With DFT (LDA), we obtain for ordered ReS0.5Se0.5Te (P3m1, #156) (at the lattice parameters of W2SSeTe2) a D(E) averaged from about 0.2 eV below to about 0.2 eV above EF of 0.992 states/eV per atom.
With DFT (r2SCAN), we obtain for Pt2Si (P63/mmc) a D(E) averaged from about 0.2 eV below to about 0.2 eV above EF of 0.355 states/eV per atom.
Calculations on NbWSSe3 (P3m1) with PBE+D3(BJ) yield a D(E) averaged from about 0.2 eV below to about 0.2 eV above EF of 0.451 states/eV per atom.
With DFT-PBEsol, we obtain for NiZrSi2 (Pmn2_1, #31) a D(E) averaged from about 0.2 eV below to about 0.2 eV above EF of 0.304 states/eV per atom.
With DFT-PBEsol, we obtain for a 2D sheet of NbS2 a D(E) averaged from about 0.2 eV below to about 0.2 eV above EF of 0.839 states/eV per atom.
With DFT-PBEsol, we obtain for A15 Mo3Si a D(E) averaged from about 0.2 eV below to about 0.2 eV above EF of 0.408 states/eV per atom.
With vdW-DF2, we obtain for cubic Laves phase Pt2Ca a D(E) averaged from about 0.2 eV below to about 0.2 eV above EF of 0.686 states/eV per atom, a GH of 39.74 GPa, an E_VRH of 105.6 GPa, an elastic constant C11 of 140.4 GPa, an elastic constant C12 of 83.89 GPa and an elastic constant C44 of 49.94 GPa.
With DFT (LDA), we obtain for ordered CoSi0.5Ge0.5 (P4/mmm, #123) (+1% axial strain in the [110] direction) a D(E) averaged from about 0.2 eV below to about 0.2 eV above EF of 0.925 states/eV per atom, a mean carrier speed at the Fermi energy of 2.880 10⁵ m/s, a spin polarization near the Fermi level of -37.69 %, a maximum atom-resolved spin moment of 0.388 Bohr magnetons, an E_strained − E_unstrained of -0.514 meV atom⁻¹ and a stress along the uniaxial loading direction (positive for tension) of -1.239 GPa.
With DFT-PBE, we obtain for NiIr2VSi4 (P4/mmm, #123) a D(E) averaged from about 0.2 eV below to about 0.2 eV above EF of 0.412 states/eV per atom.
Calculations on SnNbS4 (P-6m2, #187) with rev-vdW-DF2 yield a D(E) averaged from about 0.2 eV below to about 0.2 eV above EF of 0.655 states/eV per atom.
With DFT-PBE, we obtain for W2MoN3 (P-6m2) (-3% uniaxial strain along [1-100]) a D(E) averaged from about 0.2 eV below to about 0.2 eV above EF of 0.531 states/eV per atom, an E_strained − E_unstrained of 16.05 meV atom⁻¹ and a stress along the uniaxial loading direction (positive for tension) of -17.32 GPa.
With DFT (r2SCAN), we obtain for Cu2YLaSb4 (P4mm, #99) a D(E) averaged from about 0.2 eV below to about 0.2 eV above EF of 0.282 states/eV per atom.
With LAK, we obtain for hcp Cu (+1.5% (10-10) biaxial strain) a D(E) averaged from about 0.2 eV below to about 0.2 eV above EF of 0.310 states/eV per atom and a mean carrier speed at the Fermi energy of 10.21 10⁵ m/s.
With DFT-PBEsol, we obtain for BiPdLaSb (P4/nmm, #129) a D(E) averaged from about 0.2 eV below to about 0.2 eV above EF of 0.639 states/eV per atom.
With revPBE+SOC, we obtain for MoZrN2 (P6_3/mmc, #194) (under 4 GPa) a D(E) averaged from about 0.2 eV below to about 0.2 eV above EF of 0.620 states/eV per atom.
Calculations on NiPdPtMn (Pmmm, #47) with DFT-PBE yield a D(E) averaged from about 0.2 eV below to about 0.2 eV above EF of 0.883 states/eV per atom, a mean carrier speed at the Fermi energy of 3.323 10⁵ m/s, a spin polarization near the Fermi level of 4.55 % and a maximum atom-resolved spin moment of 3.551 Bohr magnetons.
With DFT-PBE, we obtain for AlCo2Ru (Fm-3m, #225) a D(E) averaged from about 0.2 eV below to about 0.2 eV above EF of 0.712 states/eV per atom, a mean carrier speed at the Fermi energy of 3.202 10⁵ m/s, a spin polarization near the Fermi level of -18.01 % and a maximum atom-resolved spin moment of 1.499 Bohr magnetons.
Calculations on NiCo2Si6 (P-3m1, #164) with DFT (LDA) yield a D(E) averaged from about 0.2 eV below to about 0.2 eV above EF of 0.220 states/eV per atom.
Calculations on NbTiC2 (P4/mmm, #123) with PW91 yield a D(E) averaged from about 0.2 eV below to about 0.2 eV above EF of 0.326 states/eV per atom and a mean carrier speed at the Fermi energy of 6.140 10⁵ m/s.
With DFT (r2SCAN), we obtain for RuZrC (P-62m, #189) (+1.2% (11-20) biaxial strain) a D(E) averaged from about 0.2 eV below to about 0.2 eV above EF of 0.454 states/eV per atom.
Calculations on rutile NbO2 (P42/mnm) with DFT (LDA) yield a D(E) averaged from about 0.2 eV below to about 0.2 eV above EF of 0.498 states/eV per atom.
Calculations on a 2D sheet of ReMoSe4 with DFT (LDA) yield a D(E) averaged from about 0.2 eV below to about 0.2 eV above EF of 0.482 states/eV per atom.
Calculations on PbSiGe2 (Pmm2, #25) with DFT-PBEsol (remark: doubtful) yield a D(E) averaged from about 0.2 eV below to about 0.2 eV above EF of 0.082 states/eV per atom.
Calculations on Nb5CN4 (P-6m2, #187) (under 3 GPa) with DFT-PBEsol yield a D(E) averaged from about 0.2 eV below to about 0.2 eV above EF of 0.293 states/eV per atom.